DFT-PBEsol run on orthorhombic MgCdHg3Te5 (010) surface in No. 44, 4.6 Å film finished: E_vac − E_CBM = 3.77 eV